Calculated properties

formula, symmetry, case, method, remark, energy of substitution [eV]
Y4ScSe4, I4/m, "Lu substituting for Y, 1 in 16", r²SCAN+SOC, doubtful: it includes the strain energy of another functional's geometry, 0.4